Simulation summary

[DFT (PBE)] SrCaTiSnO6 (I-4), -1.5% biaxial strain in the (100) plane (remark: doubtful): m_e* = 0.74 m_e
[DFT (r2SCAN)] trilithium bismuthide (Li3Bi) (Fm-3m), pressure: 2 GPa: m_e* = 0.34 m_e
[DFT (r2SCAN)] α-lithium gallium oxide, -1.2% uniaxial strain parallel to [11-20]: m_e* = 0.42 m_e
[WC] BiSbTe3, two-dimensional crystal: m_e* = 0.09 m_e
[GLLB-SC] Ga3PAsSb (Imm2), uniaxially strained by +2.4% along [001], zero transverse strain: m_e* = 0.04 m_e
[GLLB-SC] ZnCd5S6 (Cm): m_e* = 0.17 m_e
[DFT (PBEsol)] Al4Ga2As3Sb3 (Cm), +1.5% (100) biaxial strain, out-of-plane dimension fixed (remark: doubtful: the gap is so narrow that the bands may be inverted): m_e* = 0.05 m_e
[DFT (LDA)] SnCaCl4 (P4/nmm), pressure: 1 GPa: m_e* = 0.56 m_e
[RPBE] Zr2SrBaO6 (P4/mmm): m_e* = 0.50 m_e
[TPSS] MnMgSe2 (P-4m2): m_e* = 1.08 m_e
[DFT (LDA)] Al2GaInS6 (P-3m1): m_e* = 0.41 m_e
[mBJ] 15R-zinc(II) sulfide (R3m), under +2.25% shear between [11-20] and [1-100]: m_e* = 0.27 m_e; vs measured: unstrained ZnS (phase not stated): electron mass = 0.28 m_e (at Γ)
[DFT (r2SCAN)] PbGeO2 (P4/nmm): m_e* = 0.35 m_e
[DFT (PBEsol)] ZnCdS2 (P3m1), +1.5% (0001) biaxial strain: m_e* = 0.13 m_e
[DFT (PBE)] chromium(VI) oxide (CrO3) (Ama2), -3.6% (001) biaxial strain (remark: doubtful: the k-points may have missed a band edge, or a crossing of bands): m_e* = 5.31 m_e
[GFN1-xTB (tight binding)] Ge3Si7 (Imm2), +1.6% (001) biaxial strain (remark: doubtful: the gap is so narrow that the bands may be inverted): m_e* = 0.25 m_e